{"formula": "USnS3", "sg": "Pnma", "xc": "r2SCAN+rVV10", "magnitude of the spin contribution to the uranium magnetic moment in the presence of SOC [μ_B]": 1.76, "total spin mag. moment incl. SO coupling [μB per formula unit]": 1.88}
{"formula": "Ta4Nb4Rh", "sg": "I4/mmm", "xc": "r2SCAN meta-GGA", "L* value": 83, "CIELAB a* (+ red, − green)": 1, "color parameter b*": 5, "CIELAB chroma C*": 5}
{"formula": "Sc6P3Se2S", "sg": "C2/m", "xc": "r2SCAN meta-GGA", "L* value": 58, "CIELAB a* (+ red, − green)": -1, "color parameter b*": -7, "CIELAB chroma C*": 7}
{"formula": "Sn₂RuLa₂", "sg": "C2/m", "xc": "r2SCAN meta-GGA", "mean Bader basin volume V_Bader of La [Å^3]": 25.7, "mean Bader basin volume V_Bader of Ru [Å^3]": 24.3, "mean Bader basin volume V_Bader of Sn [Å^3]": 30.9}
{"formula": "Ti₂N", "sg": "P-3m1", "xc": "r2SCAN meta-GGA", "unscreened Drude plasma energy [eV]": 3.68, "position of the lowest plasmon resonance [eV]": 16.28, "solar energy absorption of an opaque layer [%]": 48, "luminous transmittance T_lum for a 10 nm thin film [%]": 26, "spectral width of the hyperbolic regime [eV]": 0.00, "⟨ε2^inter⟩ (800–2500 nm)": 25}
{"formula": "Ag₂RhSc₃", "sg": "Cmmm", "xc": "r2SCAN meta-GGA", "avg. Bader charge (Sc) [e]": 1.55, "avg. Bader charge (Rh) [e]": -1.95, "avg. Bader charge (Ag) [e]": -1.36}
{"formula": "Ra₂PoBr₂", "sg": "P-3m1", "xc": "r2SCAN shifted to the HSE06 gap with spin–orbit coupling", "ordinary refractive index at 589 nm": 2.28, "nc(589 nm)": 2.19}
{"formula": "Mo₂TaHf", "sg": "P4/mmm", "xc": "r2SCAN meta-GGA", "spectral width of the hyperbolic regime [eV]": 0.00, "⟨ε2^inter⟩ (800–2500 nm)": 33}
{"formula": "Au₂Ba", "sg": "P6/mmm", "xc": "r2SCAN meta-GGA", "wavelength of the dip in R(λ) [nm]": 420, "reflectance at the dip [%]": 28}
{"formula": "SrLaPt2In4", "sg": "Amm2", "xc": "r2SCAN meta-GGA", "avg. Bader charge (Sr) [e]": 1.36, "avg. Bader charge (La) [e]": 1.50, "avg. Bader charge (Pt) [e]": -1.55, "avg. Bader charge (In) [e]": 0.06}
{"formula": "Cs2Cu2CrS4", "sg": "P42/mcm", "xc": "r2SCAN meta-GGA", "net magnetization [Bohr magnetons per atom]": 0.2}
{"formula": "UGa₂Cl₆", "sg": "P2₁/c", "xc": "r2SCAN+U", "μ0M [T]": 0.083}
{"formula": "Zr₂CuLi₃S₆", "sg": "C2/m", "xc": "r2SCAN shifted to the HSE06 gap", "static index of refraction (electronic only)": 2.77, "high-frequency dielectric constant": 7.70, "589 nm refractive index": 3.81, "Δn (long-wavelength limit)": 0.347, "589 nm birefringence": 1.439, "threshold energy for direct absorption of 1 per micrometer [eV]": 1.80}
{"formula": "AgIO4", "sg": "I41/a", "xc": "r2SCAN shifted to the HSE06 gap", "ordinary refractive index at 589 nm": 2.46, "nc(589 nm)": 2.38}
{"formula": "C9H14CdN3NaO10", "sg": "P-1", "xc": "r2SCAN+rVV10", "elastic modulus c24 [GPa]": 4.4, "elastic modulus c25 [GPa]": 7.6, "elastic modulus c26 [GPa]": 16.8, "elastic modulus c34 [GPa]": 14.0, "elastic modulus c35 [GPa]": 9.2, "elastic modulus c36 [GPa]": 11.2}
{"formula": "RbMo6Se7", "sg": "R-3", "xc": "r2SCAN meta-GGA", "L* value": 68, "CIELAB a* (+ red, − green)": -1, "color parameter b*": -1, "CIELAB chroma C*": 1}